First-principles data

| formula | case | functional | remark | result |
|---|---|---|---|---|
| ordinary-density a-SiO$_{2}$ constructed with a bond-switching algorithm | one N2 molecule | PBE0-D3(BJ) on r2SCAN+rVV10 geometries | the same calculation in r2SCAN+rVV10 missed its lab check on average over such films; the glass is a bond-switching model; in some cells the top is approximate, as no saddle converged | median permeation barrier over 5 cells (highest point on the lowest-barrier path through the glass, relative to the free gas) 0.82 eV; median diffusion activation energy E$_{D}$ (5 cells, maximum along the most favourable pathway through the glass, measured from the most stable site) 1.04 eV |
| porous organosilicate glass (SiCOH) with two methyl groups to three Si (modelled as Si27C18O45H54) | one NH3 molecule, at one cell's bottleneck, centred 1.95 Å from the nearest atom of the undisturbed glass, closest contact H to H 2.35 Å | PBE0-D3(BJ) on r2SCAN+rVV10 geometries | not checked against measurements; the glass is a bond-switching model; what the saddle joins is unconfirmed; one of the path's saddles is unconfirmed, so the barrier may be too low; a lower path may be missing | activation energy for permeation, from the gas phase to the top of the easiest path through the glass -0.17 eV; E$_{a}$ for diffusion (highest transition state on the easiest route through the glass vs. the most stable site) 0.21 eV |
| Si$_{30}$C$_{10}$O$_{55}$H$_{30}$ supercell representing OSG (SiCOH) with 1 terminal methyl per 3 Si | one CO molecule, diffusion bottleneck in a single cell, its center 0.71 Å from the closest atom of the guest-free glass, closest contact d(C–H) = 2.41 Å | r2SCAN+rVV10 | not checked against measurements; the glass is a bond-switching model; the gas only turns or shifts at the saddle; a lower path may be missing | activation energy for permeation, from the gas phase to the top of the easiest path through the glass 0.45 eV; E$_{a}$ for diffusion (highest transition state on the easiest route through the glass vs. the most stable site) 0.70 eV; ΔE$_{ZPE}$ for the barrier to permeation 0.03 eV |
| amorphous hydrogenated carbon (a-C:H) containing 36 at.% hydrogen (C$_{96}$H$_{54}$ model) | one Ar atom, bottleneck of a single cell, C24 ring, center 1.72 Å from nearest unperturbed host atom, min. contact Ar–H 2.09 Å | PBE0-D3(BJ) on r2SCAN+rVV10 geometries | not checked against measurements; the glass is a bond-switching model | activation energy for permeation, from the gas phase to the top of the easiest path through the glass 1.54 eV; E$_{a}$ for diffusion (highest transition state on the easiest route through the glass vs. the most stable site) 1.75 eV |
| Si$_{40}$C$_{44}$H$_{60}$ model of a-SiC:H at 42 at% H | one N2 molecule, diffusion bottleneck in a single cell, its center 1.63 Å from the closest atom of the guest-free glass, closest contact d(N–H) = 2.06 Å | PBE0-D3(BJ) on r2SCAN+rVV10 geometries | not checked against measurements; the glass is a bond-switching model; the top is approximate, as no saddle converged | activation energy for permeation, from the gas phase to the top of the easiest path through the glass 1.10 eV; E$_{a}$ for diffusion (highest transition state on the easiest route through the glass vs. the most stable site) 1.09 eV |
| amorphous SiO2 with one OH group to six Si (modelled as Si36O75H6) | one Ne atom, at one cell's bottleneck, in a ring of 7 Si and 7 O atoms, centred 2.15 Å from the nearest atom of the undisturbed glass, closest contact Ne to O 2.52 Å | r2SCAN on r2SCAN+rVV10 geometries | not checked against measurements; the glass is a bond-switching model | activation energy for permeation, from the gas phase to the top of the easiest path through the glass 0.31 eV; E$_{a}$ for diffusion (highest transition state on the easiest route through the glass vs. the most stable site) 0.37 eV |
| a-SiCN:H (21 at.% H, Si$_{46}$N$_{32}$C$_{26}$H$_{28}$) | one H2O molecule, at the bottleneck of one cell, ring of 4 Si, 3 C and 1 N atoms, centered 1.4 Å from the nearest atom of the unperturbed glass, shortest contact H–C 1.51 Å | PBE0-D3(BJ) on r2SCAN+rVV10 geometries | not checked against measurements; the glass is a bond-switching model; for the intact gas, which may also react with the glass; a lower path may be missing | activation energy for permeation, from the gas phase to the top of the easiest path through the glass 5.16 eV; E$_{a}$ for diffusion (highest transition state on the easiest route through the glass vs. the most stable site) 5.73 eV |
| Ta$_{2}$O$_{5}$ with an amorphous structure | one He atom, bottleneck geometry for a single cell: centre to nearest atom of the empty glass 1.83 Å, ring composition 6 Ta and 6 O, shortest guest–glass separation He···O 2.04 Å | PBE0-D3(BJ) on r2SCAN+rVV10 geometries | not checked against measurements; a learned potential made the glass | activation energy for permeation, from the gas phase to the top of the easiest path through the glass 0.97 eV; E$_{a}$ for diffusion (highest transition state on the easiest route through the glass vs. the most stable site) 1.04 eV |